When RuPtO4 [Cmmm] (+2.4% biaxial strain in the (001) plane, other dimensions held) is calculated with r2SCAN, the lowest optical phonon at the zone centre (negative if imaginary) is 143.2 cm⁻¹. When RhNb [P4/mmm, #123] (+2.4% shear deformation between [100] and [001]) is calculated with r2SCAN, the lowest optical phonon at the zone centre (negative if imaginary) is 150.9 cm⁻¹. When ZnHg2CdTeS3 [Amm2, #38] (+4.5% shear deformation between [010] and [001]) is calculated with PET-MAD-S 1.6 (machine-learned potential), the lowest optical phonon at the zone centre (negative if imaginary) is 19.60 cm⁻¹. When NiLa2 [I4/mcm, #140] is calculated with PET-OMat-S (machine-learned potential), the lowest optical phonon at the zone centre (negative if imaginary) is -31.65 cm⁻¹. We ran HSE06 on ordered Cs0.5Rb1.5Te [P-4m2, #115] and found that its lowest optical phonon at the zone centre (negative if imaginary) is 41.62 cm⁻¹. When Ga2Ru [Fddd, #70] (at a pressure of 3 GPa) is calculated with PBEsol, the lowest optical phonon at the zone centre (negative if imaginary) is 83.45 cm⁻¹. We ran HSE06+D3 on rhombohedral ZnIn2S4 [R3m] (+1.5% biaxial strain in the (0001) plane, other dimensions held) and found that its lowest optical phonon at the zone centre (negative if imaginary) is 35.84 cm⁻¹. We ran PBEsol on Mg3SSe2 [Immm, #71] and found that its lowest optical phonon at the zone centre (negative if imaginary) is 106.9 cm⁻¹, its mean lattice thermal conductivity at 300 K is 6.563 W/(m K) and its mean lattice thermal conductivity at 300 K with a single isotope of each element is 6.687 W/(m K). When 4H-ZnS [P63mc, #186] (under uniaxial strain of -2.4% in the [11-20] direction) is calculated with PBEsol, the lowest optical phonon at the zone centre (negative if imaginary) is 54.09 cm⁻¹, the mean lattice thermal conductivity at 300 K is 33.19 W/(m K), the lattice thermal conductivity across the c axis at 300 K is 33.19 W/(m K), the lattice thermal conductivity along the c axis at 300 K is 33.18 W/(m K) and the mean lattice thermal conductivity at 300 K with a single isotope of each element is 37.38 W/(m K). As measured, unstrained ZnS (phase not stated) has a thermal conductivity of 27 W/(m K) (polycrystal, CVD, multispectral grade). As measured, unstrained ZnS (wurtzite, P63mc) has a thermal conductivity of 27 W/(m K) (in the basal plane). As measured, unstrained ZnS (zincblende, F-43m) has a thermal conductivity of 26.5 W/(m K) (273 K). When CoWZrSi2 [I-4m2, #119] (+1.5% (110) biaxial strain) is calculated with PBEsol, the lowest optical phonon at the zone centre (negative if imaginary) is 100.2 cm⁻¹. When ordered In0.6Al0.4As [Imm2, #44] is calculated with r2SCAN, the lowest optical phonon at the zone centre (negative if imaginary) is 50.84 cm⁻¹, the mean lattice thermal conductivity at 300 K is 16.68 W/(m K) and the mean lattice thermal conductivity at 300 K with a single isotope of each element is 16.71 W/(m K). When La2Cs2SSe3 [P3m1, #156] (+1.5% (0001) biaxial strain) is calculated with r2SCAN, the lowest optical phonon at the zone centre (negative if imaginary) is 30.96 cm⁻¹, the mean electronic relative permittivity is 4.663, the long-wavelength refractive index (mean over directions) is 2.159 and the birefringence (extraordinary less ordinary index) is -0.196. When Ag3Si [Pmm2, #25] is calculated with PBEsol, the lowest optical phonon at the zone centre (negative if imaginary) is 52.22 cm⁻¹. When Ca2ZnTe3 [P-3m1] is calculated with r2SCAN+D4, the lowest optical phonon at the zone centre (negative if imaginary) is 33.04 cm⁻¹, the mean electronic relative permittivity is 7.813 and the long-wavelength refractive index (mean over directions) is 2.795. We ran PET-OMat-S (machine-learned potential) on TiHf4Sc [Amm2, #38] (-1.2% (100) biaxial strain) and found that its lowest optical phonon at the zone centre (negative if imaginary) is 84.92 cm⁻¹. When Zn7Hf [Fm-3m, #225] is calculated with PBEsol, the lowest optical phonon at the zone centre (negative if imaginary) is 20.39 cm⁻¹. We ran PBEsol on CdGeAsSb [Cc, #9] (+2% (100) biaxial strain) and found that its lowest optical phonon at the zone centre (negative if imaginary) is 38.47 cm⁻¹. When Pb7SnSe8 [P4/mmm] is calculated with PBEsol, the lowest optical phonon at the zone centre (negative if imaginary) is -27.37 cm⁻¹. We ran PBEsol on InNiY [P-62m, #189] and found that its lowest optical phonon at the zone centre (negative if imaginary) is 88.01 cm⁻¹. When Sr2MgZn [P4/mmm] (+2.25% shear strain between [100] and [001]) is calculated with HISS, the lowest optical phonon at the zone centre (negative if imaginary) is 75.62 cm⁻¹. We ran PBEsol on ZrLu2N3 [P-3m1, #164] and found that its lowest optical phonon at the zone centre (negative if imaginary) is 106.7 cm⁻¹, its resistivity from phonons at 300 K (in the basal plane) is 15.10 μΩ cm, its resistivity from phonons at 300 K (along c) is 27.31 μΩ cm, its electron-phonon coupling constant λ is 0.371 and its electrons' mean free path at 300 K is 10.02 nm. When FeRuTiGe [F-43m, #216] (under uniaxial strain of +3% in the [001] direction) is calculated with WC, the lowest optical phonon at the zone centre (negative if imaginary) is 208.1 cm⁻¹. We ran PBEsol on Ga3BN2P2 [Pm, #6] and found that its lowest optical phonon at the zone centre (negative if imaginary) is 89.84 cm⁻¹. We ran r2SCAN on ordered Si0.25Ge0.75O2 [P-4, #81] ((001) in-plane biaxial strain of +2.4%, no out-of-plane cell relaxation) and found that its lowest optical phonon at the zone centre (negative if imaginary) is 40.44 cm⁻¹. When CaFr2H4 [I4/mmm, #139] is calculated with r2SCAN, the lowest optical phonon at the zone centre (negative if imaginary) is 38.83 cm⁻¹, the mean electronic relative permittivity is 3.259, the long-wavelength refractive index (mean over directions) is 1.805 and the birefringence (extraordinary less ordinary index) is -0.019. When CuAgZnSiSe4 [I-4] is calculated with HISS+SOC, the lowest optical phonon at the zone centre (negative if imaginary) is 55.32 cm⁻¹. We ran SevenNet-l3i5 (machine-learned potential) on InCuScY [F-43m, #216] and found that its lowest optical phonon at the zone centre (negative if imaginary) is -58.17 cm⁻¹. When Co2V [Immm, #71] (in the WCo2 lattice) is calculated with PBEsol, the lowest optical phonon at the zone centre (negative if imaginary) is 145.7 cm⁻¹. We ran HSE06 on InScMg2 [P4/mmm, #123] and found that its lowest optical phonon at the zone centre (negative if imaginary) is 136.5 cm⁻¹. When MnPt3Fe2 [C2/m, #12] is calculated with PET-OMat-S (machine-learned potential) (remark: not the ground state), the lowest optical phonon at the zone centre (negative if imaginary) is 81.27 cm⁻¹. We ran PBEsol on SrMgAsO4F [C2/c] and found that its lowest optical phonon at the zone centre (negative if imaginary) is 49.38 cm⁻¹, its mean electronic relative permittivity is 2.984 and its long-wavelength refractive index (mean over directions) is 1.728. We ran r2SCAN on MoV2O8 [Cmm2, #35] (under uniaxial strain of -0.75% in the [010] direction) and found that its lowest optical phonon at the zone centre (negative if imaginary) is -153.8 cm⁻¹, its mean electronic relative permittivity is 5.582 and its long-wavelength refractive index (mean over directions) is 2.363.